{"formula": "monoclinic Ga8Ag2Rh", "sg": "C2/m, no. 12", "xc": "r2SCAN", "ΔEf [eV atom⁻¹]": -0.11}
{"formula": "Cu3Sn", "sg": "Cmcm", "xc": "r2SCAN", "L* (CIELAB colour)": 79, "a* coordinate in CIELAB color space": -2, "CIELAB b*": -5, "chroma C*": 6}
{"formula": "monoclinic PuPb2TlBr8", "sg": "P2/m, no. 10", "xc": "r²SCAN+rVV10", "Pu magnetic moment [Bohr magnetons]": 4.80}
{"formula": "monoclinic beryllium phosphate", "sg": "C2/c, no. 15", "xc": "r2SCAN", "Vzz(P) [×10²¹ V/m²]": 2.57, "ηQ(P)": 0.43}